Computed values

1. Si<sub>3</sub>H<sub>8</sub>* → SiH<sub>3</sub>SiH<sub>2</sub>* + SiH<sub>3</sub>* on C54-TiSi<sub>2</sub>(111) (Si-terminated) with 1.7 C<sub>6</sub>H<sub>6</sub>/nm² preadsorbed, cell cross-section 1.82 nm^2: harmonic transition-state theory on optB88-vdW//rev-vdW-DF2 (remark: the same calculation in rev-vdW-DF2 missed its lab check on clean surfaces' barriers; a pose with a barely broken bond is lower; an adsorbed state may be short-lived; it may split as it lands) 200 °C forward rate constant, log10(k/s⁻¹) 2.0, 300 °C forward rate constant, log10(k/s⁻¹) 3.6, 400 °C forward rate constant, log10(k/s⁻¹) 4.7